Calculated properties

formula	space group	functional	modulus of rigidity (G) [GPa]	tensile modulus [GPa]
Ir8Zn4GaSi3	I4/mmm, No. 139	r2SCAN	96	258